First-principles data

Formula, Space group, Case, Theory, Strain perpendicular to the (0001) plane [%]
ordered In0.4Ga0.6N, R3m, +2% biaxial strain in the (0001) plane, PBEsol, -1.012
Y2Sc3N5, R-3m, -4.5% biaxial strain in the (0001) plane, PBE, 2.077
MnRuAs, P-62m, -3% biaxial strain in the (0001) plane, PBE, 3.270
BiSb3Se2Te4, R3m, +3% biaxial strain in the (0001) plane, PBE+D3(BJ), -3.326
BiSb3Te6, R3m, -1.5% biaxial strain in the (0001) plane, PBE+D3(BJ), 1.661
W2Mo, P-3m1, +3% biaxial strain in the (0001) plane, PBEsol, -2.243
WMo2ReS8, P3m1, -0.5% biaxial strain in the (0001) plane, PBE+D3(BJ), 0.261
caesium oxide, R-3m, -3% biaxial strain in the (0001) plane, PBE, 2.049
Cu2ZnSnO4, P-3m1, -2.4% biaxial strain in the (0001) plane, PBEsol, 1.685
Nb5C2N3, R-3m, +1.2% biaxial strain in the (0001) plane, PBEsol, -1.215
ordered Cd0.125Zn0.875Te, R3m, +1% biaxial strain in the (0001) plane, PBE, -0.580
GeSiO4, P63, -2% biaxial strain in the (0001) plane, PBE, 0.620
osmium, P63/mmc, +0.75% biaxial strain in the (0001) plane, PBEsol, -0.416
NbWS3Se, P3m1, +3% biaxial strain in the (0001) plane, rev-vdW-DF2, -1.001
Ge3Si3N8, P-6, +1% biaxial strain in the (0001) plane, PBE, -0.390
Hf5Al2C3, R-3m, +0.5% biaxial strain in the (0001) plane, PBE, -0.263